* cubic Si (No. 227), Sn substituting for Si at an undissociated 60° dislocation, Burgers vector 1/2⟨110⟩, line along ⟨110⟩, glide plane (111), core structure: glide set, with a 5/7 ring and its core atoms paired along the line, one defect per 15.4 Å of line: HSE06 on r²SCAN geometries (remark: the same calculation in r2SCAN missed its lab check) binding energy to the dislocation (positive if they attract, charge 0) 0.81 eV